Computed values

MnPd<sub>8</sub>Bi<sub>2</sub> (Immm, orthorhombic) | DFT-r2SCAN | states at Fermi level with spin-orbit coupling 0.34 per eV per atom
Y<sub>4</sub>GaBi (C2/c, monoclinic) | DFT-r2SCAN | states at Fermi level with spin-orbit coupling 0.66 per eV per atom
LaPt<sub>4</sub>P<sub>6</sub> (C2/c, monoclinic) | DFT-r2SCAN | states at Fermi level with spin-orbit coupling 0.31 per eV per atom | cohesive energy with spin-orbit coupling 5.01 eV/atom
Sr<sub>2</sub>PtCu<sub>2</sub> (Immm, orthorhombic) | DFT-r2SCAN | states at Fermi level with spin-orbit coupling 0.49 per eV per atom
Sc<sub>4</sub>AuC<sub>2</sub>Bi (P-6m2, hexagonal) | DFT-r2SCAN | states at Fermi level with spin-orbit coupling 0.40 per eV per atom
Y<sub>3</sub>PtGe<sub>3</sub> (C2/m, monoclinic) | DFT-r2SCAN | states at Fermi level with spin-orbit coupling 0.49 per eV per atom
Ni<sub>3</sub>Ir<sub>2</sub>Zn<sub>2</sub> (C2/m, monoclinic) | DFT-r2SCAN | states at Fermi level with spin-orbit coupling 0.85 per eV per atom | cohesive energy with spin-orbit coupling 4.29 eV/atom
BaPd<sub>4</sub>In<sub>2</sub>Sn (R-3m, rhombohedral) | DFT-r2SCAN | states at Fermi level with spin-orbit coupling 0.51 per eV per atom
RbTh<sub>2</sub>Se<sub>6</sub> (Immm, orthorhombic) | r2SCAN+rVV10 | states at Fermi level with spin-orbit coupling 0.08 per eV per atom
AuGe (P6<sub>3</sub>/mmc, hexagonal) | DFT-r2SCAN | states at Fermi level with spin-orbit coupling 0.33 per eV per atom
Ba<sub>2</sub>Sr<sub>3</sub>Bi<sub>3</sub> (P6<sub>3</sub>/mcm, hexagonal) | r2SCAN+rVV10 | states at Fermi level with spin-orbit coupling 0.12 per eV per atom
Hf4TaC5 (I4/m) | DFT-r2SCAN | states at Fermi level with spin-orbit coupling 0.17 per eV per atom | cohesive energy with spin-orbit coupling 8.00 eV/atom
BaAu<sub>6</sub>Al (R-3m, rhombohedral) | DFT-r2SCAN | states at Fermi level with spin-orbit coupling 0.23 per eV per atom
Rb<sub>3</sub>U<sub>2</sub>PuO<sub>9</sub> (P-3m1, trigonal) | DFT-r2SCAN | states at Fermi level with spin-orbit coupling 0.74 per eV per atom
Pa2BeSi3 (Pmm2) | DFT-r2SCAN | states at Fermi level with spin-orbit coupling 0.85 per eV per atom
Hf<sub>2</sub>TiPtN (P4/mmm, tetragonal) | DFT-r2SCAN | states at Fermi level with spin-orbit coupling 0.52 per eV per atom | cohesive energy with spin-orbit coupling 6.61 eV/atom
Li<sub>2</sub>ScUS<sub>4</sub> (P2/m, monoclinic) | DFT-r2SCAN | states at Fermi level with spin-orbit coupling 0.13 per eV per atom
Tl<sub>2</sub>CrUS<sub>4</sub> (P2/m, monoclinic) | DFT-r2SCAN | states at Fermi level with spin-orbit coupling 0.29 per eV per atom
Sr<sub>2</sub>In<sub>3</sub>Sn<sub>3</sub> (Pmmm, orthorhombic) | DFT-r2SCAN | states at Fermi level with spin-orbit coupling 0.44 per eV per atom
ordered Hf<sub>0.5</sub>Ti<sub>0.5</sub>Si (Pmc2<sub>1</sub>, orthorhombic) | DFT-r2SCAN | states at Fermi level with spin-orbit coupling 0.22 per eV per atom | cohesive energy with spin-orbit coupling 5.79 eV/atom
Pt<sub>8</sub>Ge<sub>2</sub>B (C2/m, monoclinic) | DFT-r2SCAN | states at Fermi level with spin-orbit coupling 0.37 per eV per atom
ordered La<sub>4</sub>Sb<sub>1.5</sub>P<sub>1.5</sub> (C2, monoclinic) | r2SCAN+rVV10 | states at Fermi level with spin-orbit coupling 0.83 per eV per atom
TaRuB (Pbam, orthorhombic) | DFT-r2SCAN | states at Fermi level with spin-orbit coupling 0.51 per eV per atom | cohesive energy with spin-orbit coupling 7.29 eV/atom
EuSn<sub>2</sub>P<sub>2</sub> (R-3m, rhombohedral) | r2SCAN+rVV10 | states at Fermi level with spin-orbit coupling 0.15 per eV per atom